| formula | symmetry | system | functional | remark | result |
|---|---|---|---|---|---|
| thermal ALD of Ni2Si on Ni-terminated δ-Ni2Si(100) (axes b < a < c) from Ni(Me-amd)2, then SiH4 | - | doses: 10 Pa for 2 s then 100 Pa for 10 s, with 5 s purges, Me-amd: N,N'-dimethylacetamidinate | a mean-field microkinetic model on rev-vdW-DF2 (worse than guessing on published processes) | this model missed its lab check; growth from the precursor alone may be false; the precursor already loosens a ligand as it lands; the model has no sink for the precursor's carbon, so any that stays limits growth; saturation is unsure, as dense layers rebuild the surface; by-products leave only because the model's crowding weakens their binding; unlimited, CVD-like growth from an endless supply of gas, off the film's composition, with solid C favoured | net Ni growth per cycle (100 °C) 370 atoms/nm²; net Si growth per cycle (100 °C) 740 atoms/nm²; net Ni growth per cycle (200 °C) 160000 atoms/nm²; net Si growth per cycle (200 °C) 310000 atoms/nm²; net Ni growth per cycle (300 °C) 140000 atoms/nm²; net Si growth per cycle (300 °C) 290000 atoms/nm² |
| rutile MgF2 | - | Cl_{F} defect, with the pure elements as reservoirs | HSE06 | not checked against measurements | formation energy with Fermi level in mid gap 3.96 eV; most stable charge with Fermi level in mid gap 0.00 e; formation energy with Fermi level at valence band top (charge +2) 1.45 eV; formation energy with Fermi level at valence band top (charge +1) 2.51 eV; formation energy with Fermi level at valence band top (charge 0) 3.96 eV |
| Si | - | Ru_{i} defect, charge 0, spin 1, about Td symmetry, nucleus: Si with 4 Si at 2.33 to 2.39 Å and 1 Ru at 2.44 Å, 2.44 Å from the atom with the most spin, mean of 4 alike | r2SCAN on HSE06 geometries | the isotropic part lacks core polarization | isotropic ²⁹Si hyperfine coupling a -16.8 MHz; axial ²⁹Si hyperfine coupling b (A∥ = a + 2b) 4.46 MHz |
| a Si dangling bond (backed by three Si) near the interface of HfO2/SiO2 on Si(001) (model 2) | - | 0.8 Å into the Si from interface 1, the upper (001) face of Si against SiO2 | TASK | one site in one model; the same calculation in HSE06 failed its lab check | effective correlation energy U (charge 0) 0.80 eV |
| W_Ga defect near the interface between amorphous Al2O3 and the amorphous InGa3Zn2O8 beneath it | - | 0.6 Å into the amorphous InGa3Zn2O8 from interface 1 | HSE06 | one site in one model; shallow levels aren't counted; includes a wider rearrangement of the stack | stable charge across the gap of amorphous InGa3Zn2O8 3 e |
| monoclinic (P21/c) ZrO2 with La on 6.25% of the cation sites and V on 6.25% of the cation sites | - | stress-free, one quasi-random Zr28La2V2O64 cell | PBEsol | not checked against measurements | mean optical permittivity 5.48 |
| aqueous conversion of [In(H2P2O7)(H2O)5]⁺ (octahedral, singlet, ligand bound by 1 phosphoryl O, protonated at phosphoryl O ×2) to [In(H2P2O7)(H2O)5]⁺ (capped octahedral, singlet, ligand bound by 2 phosphoryl O, protonated at phosphoryl O ×2) | - | ligand, in any protonation state: pyrophosphate | ωB97M-V/SMD//B3LYP-D4 with 12 explicit outer waters and a learned potential's vibrations | not checked against measurements; unsure by about 10 kJ/mol | standard Gibbs energy change at 25 °C 20.0 kJ/mol |
| single H adatom on a MoS2 monolayer | - | - | transition-state theory on rev-vdW-DF2 with r2SCAN+rVV10's prefactor | the same calculation in r2SCAN+rVV10 missed its lab check on barriers | rate per path of hopping in the easiest direction (25 °C) 1.7e+09 s⁻¹; rate per path of hopping in the easiest direction (100 °C) 1e+10 s⁻¹; rate per path of hopping in the easiest direction (250 °C) 8.9e+10 s⁻¹; rate per path of hopping in the easiest direction (400 °C) 3.1e+11 s⁻¹ |
| aqueous reaction H3PO4 + H4O7Si4 (SMILES O[Si]12O[SiH]3O[SiH](O[SiH](O3)O1)O2) → H2O + H5O10PSi4 (SMILES O=P(O)(O)O[Si]12O[SiH]3O[SiH](O[SiH](O3)O1)O2) | - | undissociated molecules at 1 mol/L in pure water, no explicit solvent | DLPNO-CCSD(T)/CBS//B3LYP-D4 plus ωB97M-V/SMD solvation | checked against only a few measurements | Gibbs energy of reaction at 25 °C 16.4 kJ/mol |
| gas-phase reaction GaEt3 → GaEt2 + Et | - | - | CCSD(T)//PBE0-D3(BJ) | not checked against measurements | bond dissociation enthalpy at 298 K 298.2 kJ/mol |
| the gas-phase dissociation CrO2Cl2 → CrOCl2 + O | - | - | CCSD(T)//ωB97X-D3(BJ) | not checked against measurements; some of this molecule's thresholds have a large triples correction | bond dissociation energy at 0 K 4.47 eV |
| gas-phase dissociative ionization e⁻ + ReO(NMe2) → ReO⁺ + NMe2 + 2 e⁻ | - | - | r2SCAN-D4//ωB97X-D3(BJ) | not checked against measurements; a ground state's spin is unsure | thermochemical threshold energy at 0 K 12.34 eV |
| bare W(110) | - | 1,3-diisopropylimidazol-2-ylidene adsorbed, 1.13 nm² cell | r2SCAN+rVV10 | - | change in the cell's dipole moment on adsorption (positive if its positive end points outward) 1.06 e Å; change in work function on adsorption -1.70 eV; zero-point correction to the adsorption energy -0.06 eV; harmonic entropy of adsorption (250 °C, 1 bar) -228 J/(mol K) |
| interstitial H in a stack of amorphous Al2O3 between TiN(001) electrodes | - | 1.1 Å from the electrode's outer plane at interface 1, 8.6×10¹³ per cm² | HSE06 | one site in one model | number of Bader electrons that the electrode gains from the defect 0.34; Bader charge of the H atom 0.37 e |
| corundum (Al2O3) | - | Cu_{Al} defect, charge -2 | r2SCAN | such values missed their lab check, which had only other elements | initial-state Al 2p binding-energy shift from the perfect crystal (mean over 3 atoms 2.9 Å from the defect's centre) -0.97 eV; initial-state Al 2p binding-energy shift from the perfect crystal (one atom 3.0 Å from the defect's centre, the lower in value of 2 sorts there) -1.30 eV; initial-state Al 2p binding-energy shift from the perfect crystal (mean over 3 atoms 3.0 Å from the defect's centre, the higher in value of 2 sorts there) -0.82 eV |
| InGaZnO4 in the amorphous phase | - | O atom (neighbours Ga at 1.86 Å (which has 4 O), Zn at 1.98 Å (4 O), Zn at 2.24 Å (4 O), In at 2.25 Å (5 O); 2.43 Å from the defect) at an O vacancy (charge +2; the missing O was bonded to 2 In, 1 Ga and 1 Zn; nearest metals Ga at 2.1 Å, In at 2.4 Å, Zn at 2.6 Å, In at 2.8 Å and Zn at 3.2 Å) | HSE06 on r2SCAN geometries | such values missed their lab check; a learned potential made the glass; includes a lasting rearrangement of the glass | quadrupole coupling C_Q of ¹⁷O 2.66 MHz; field-gradient asymmetry η 0.73 |
| a-In–Ga–Zn–O with cation ratio In:Ga:Zn = 1:1:2 | - | Zn atom (bonded to 4 O; 3.13 Å from the defect) at an O vacancy holding one H (charge +1; as H on metal; the missing O was bonded to 1 Ga and 2 Zn; nearest metals Zn at 1.7 Å, Zn at 1.8 Å, Ga at 2.6 Å, Zn at 3.1 Å and Ga at 3.2 Å) | HSE06 on r2SCAN geometries | such values missed their lab check; a learned potential made the glass | quadrupole coupling C_Q of ⁶⁷Zn -28.9 MHz |
| CoSi2 | Fm-3m | free-standing 2.97 nm thick (111) film, 29 atomic layers, both faces Si-terminated and cut 1.53 Å above the next Si layer | RPBE on rescaled r2SCAN geometries | this method missed its lab check on elements' work functions | work function 5.43 eV |
| polar Pca2₁ phase of HfO2 with 3.12 cat.% Mg and compensating vacancies on 1.56% of O sites | - | stress-free, one quasi-random Hf31MgO63 cell, single domain, axis 1 the long one and 3 along the polarization as counted from fluorite | LDA | not checked against measurements | elastic constant C11 410 GPa; elastic constant C22 404 GPa; elastic constant C33 400 GPa; elastic constant C23 138 GPa; elastic constant C13 131 GPa; elastic constant C12 164 GPa |
| Al0.75Sc0.25N (wurtzite), Ca content 8.33% and Zr content 8.33% of cation sites | - | stress-free, one quasi-random Al28Sc12Zr4Ca4N48 cell | r2SCAN+rVV10 | - | density 3.561 g/cm³; effective polar phonon frequency (perpendicular to c) 577 cm-1; effective polar phonon frequency (along c) 449 cm-1 |
| w-AlN:B with B at 16.7% of cation sites | - | (0001) film at 0% biaxial strain, one quasi-random Al40B8N48 cell, single domain | r2SCAN+rVV10 | this method missed its lab check | piezoelectric constant d33,f of a clamped film (along its normal) 2.93 pm/V |
| the gas-phase ion-pair formation e⁻ + SnMe(NH2) → Sn(NH2)⁺ + CH3⁻ + e⁻ | - | - | B2GP-PLYP-D3(BJ)//ωB97X-D3(BJ) | not checked against measurements | thermochemical threshold energy at 0 K 9.03 eV |
| bare (001) surface of C54-TiSi2 | - | Hf atom (bonded to 4 N, and to 2 Si of the surface) of intact adsorbed Hf(NMe2)4, coverage 0.64 per nm² | r2SCAN+rVV10 | the thin slab distorts; the surface is metastable, as it has a lower form | shortest bond length Hf-N 2.06 Å; longest bond length Hf-N 2.35 Å; shortest bond length Hf-Si (to the surface) 2.85 Å; longest bond length Hf-Si (to the surface) 2.86 Å; height above the adsorbate-free surface's top heavy atom 2.5 Å |
| boron substituting for aluminum at the 180-degree domain wall on (21-30) in wurtzite AlN | - | an IDB* with a kink every 2½ cells, whose step moves those kinks, at +4% biaxial strain across the polar axis, charge 0, one defect per 83 Å² of wall | LDA on r2SCAN+rVV10 geometries | not checked against measurements | barrier for the wall to step through the defect (easier direction) 0.546 eV; barrier for the wall to step through the defect (harder direction) 0.570 eV; highest overall climb for the wall to pass the defect (easier direction) 0.681 eV; highest overall climb for the wall to pass the defect (harder direction) 0.690 eV; barrier for the same area of wall without the defect 0.598 eV |
| TiC | Fm-3m, #225 | vacancy-mediated Zn diffusion, on C's site, paired with a vacancy of C | RPBE on r2SCAN geometries | the same calculation in r2SCAN missed its lab check | activation energy of diffusion at a fixed vacancy concentration 2.51 eV |
| bcc W(110) / 3 atomic planes of N-terminated rock-salt TiN(111) / fcc Cu(111) junction | - | listed from the bottom up, matched at 10:9:12 surface cells, strained by up to 2.2%, each crystal's close-packed rows turned from the last one's by 0° then 29° | PBEsol + Landauer transport | the same calculation in r2SCAN missed its lab check on sharp joins of pure metals; an idealized interface | specific resistance 6.25 fΩ m²; mean electron reflection probability (incident from the lower W) 84.9 %; mean electron reflection probability (incident from the upper Cu) 87.6 %; Landauer conductance per area 0.1379 ×10¹⁵ S/m² |
| the aqueous cleavage of the Si-O bond of Si(OSiH3)3-OH (a cluster model of SiO2) by F⁻ with NH4⁺ | - | 3 further explicit waters, etchant at 1 mol/L, its parts already together, associative path | ωB97M-V/C-PCM//B3LYP-D4 | this method missed its lab check | Gibbs energy barrier at 25 °C (largest rise from the reactants or any minimum reached first) 62.1 kJ/mol; log10 of the Eyring rate per bond in s⁻¹ (25 °C, 1 mol/L of preassociated etchant) 1.9 |
| short-circuited SrRuO3/BaTiO3/SrRuO3 (001) capacitor with a tetragonal P4mm film and SrO-terminated electrodes | - | 25 cation planes thick, ending in TiO2, cubic perovskite SrRuO3 strained to fit the film, abrupt single-domain model | LDA on r2SCAN+rVV10 geometries | the same calculation in HSE06 missed its lab check; a band edge is near the Fermi level in r2SCAN+rVV10, so carriers may spill into the film | electron barrier (interface that the polarization points away from) 0.83 eV; electron barrier (interface that the polarization points toward) 0.03 eV; hole barrier (interface that the polarization points away from) 0.93 eV; hole barrier (interface that the polarization points toward) 1.74 eV |
| initially bare wurtzite ZnO(10-10), after replacing 0.7 O per nm² by 2 Cl each | - | removal of one surface atom as ZnCl2(g), 1.34 nm² cell | HSE06//r2SCAN+rVV10 | not checked against measurements; an upper bound | removal energy (at the easiest site found, with any ligands taken from the surface) 2.99 eV |
| reaction Ru(chd)(CO)3(g) → Ru(s) + chd(g) + 3 CO(g) | - | chd: 1,3-cyclohexadiene | r2SCAN+rVV10//rev-vdW-DF2 | this method missed its lab check, putting depositions too far uphill | electronic reaction energy 3.02 eV; reaction free energy with each gas at 1 bar (200 °C) 0.71 eV; reaction free energy with each gas at 1 bar (300 °C) 0.27 eV; reaction free energy with each gas at 1 bar (400 °C) -0.16 eV |
| first intermediate in the aqueous cleavage of the Si-Si bond of SiF-Si at a corner of a ten-atom cage cut from silicon and capped with H, as on a (111) face (a cluster model of silicon) by HF2⁻ | - | 3 further explicit waters, etchant at 1 mol/L, associative path; at this point: adduct | B3LYP-D4/C-PCM | - | Si-Si distance (bond to the leaving group) 2.357 Å |
| amorphous Ga-Zn oxide (Ga:Zn = 1:5) | - | Zn atom (neighbours O at 1.98, 2.01 and 2.02 Å; nearest metal Zn at 2.58 Å; 1.64 Å from the defect) with the most spin in its sphere at an O vacancy (charge +1; the missing O was bonded to 4 Zn; nearest metals Zn at 1.6 Å, Zn at 2.1 Å, Zn at 2.7 Å, Zn at 2.7 Å and Ga at 3.2 Å) | r2SCAN | a learned potential made the glass; this form is never the stable one in HSE06 | net s spin on the atom (in its PAW sphere) 0.063 electrons; net p spin on the atom (in its PAW sphere) 0.051 electrons; net d spin on the atom (in its PAW sphere) 0.016 electrons |